Simulation summary

We ran HSE06 on TaRhIr2 (P4/mmm) and found that its electronic density of states near the Fermi level (within about 0.2 eV) is 0.248 states/eV per atom and its ⟨v_F⟩ is 7.800 10⁵ m/s.

When HfTiCN (I4_1md) is calculated with HISS, the electronic density of states near the Fermi level (within about 0.2 eV) is 0.204 states/eV per atom.